1. O vacancy with added N near the interface of amorphous SiO$_{2}$ on β-Ga$_{2}$O$_{3}$(-201), 1.0 Å into β-Ga$_{2}$O$_{3}$ from interface 1: HISS (remark: one site in one model; a metastable level in HSE06; the defect moves or rebonds away from this site; includes a wider rearrangement of the stack; the same calculation in HSE06 missed its lab check) ε(+3/+2) above the β-Ga$_{2}$O$_{3}$ valence band maximum 2.85 eV